Calculated properties

## Sm16AsS15 in Im-3m
PBEsol with Hubbard-I f levels results
theoretical gap in the Hubbard-I limit, where it is zero or a 4f level sets it: 0.00 eV